Simulation summary

amorphous In-Zn-O with In:Zn = 1:5, Zn atom (neighbours O at 1.92, 2.05 and 2.05 Å; H at 1.66 Å; nearest metal Zn at 2.72 Å; 1.66 Å from the defect) at an O vacancy holding one H (charge -1; as H on metal; the missing O was bonded to 1 In and 3 Zn; nearest metals Zn at 1.8 Å, Zn at 2.2 Å, In at 2.3 Å, Zn at 2.5 Å and Zn at 3.1 Å) / r2SCAN meta-GGA (remark: not checked against measurements; a learned potential made the glass; it may ionize in a larger cell; metals trap two of the electrons, and in HSE06 such forms are almost never as stable as charge +1; without the cell's charged background, about 0.2 eV higher per unit of positive charge; with the core hole its sign may differ) / Zn 1s XPS binding energy shift (initial-state approximation) referenced to the mean of all Zn sites in the defect-free film 0.77 eV / initial-state Zn 1s core-level binding energy shift relative to the same atom in the defect-free structure 0.22 eV